PBEsol run on Mg3SSe2 (Immm) finished: density ρ = 3.784 g/cm^3, nearest-neighbor distance averaged over all atoms = 2.646 Å, length of lattice vector a = 3.784 Å, b-axis length = 5.362 Å, c-axis lattice parameter = 11.37 Å, Mg-site bond length averaged over the 6 nearest neighbours = 2.680 Å
PBE0@PBE run on InAl3N4 (Pm) finished: computed E_gap = 4.0 eV
PET-MAD-S 1.6+D3(BJ) (machine-learned potential) run on NiAs-type MgTe (P63/mmc) finished: average lattice thermal conductivity at 300 K = 4.057 W/(m·K), κL perpendicular to c at 300 K = 3.594 W/(m·K), c-axis lattice thermal conductivity at 300 K = 4.985 W/(m·K), isotropic average of the lattice thermal conductivity tensor at 300 K in the absence of isotopic disorder = 4.142 W/(m·K)
r2SCAN run on NiCu2Sn4 (C2/m) (remark: without LO-TO splitting) finished: highest optical phonon frequency at Γ = 230 1/cm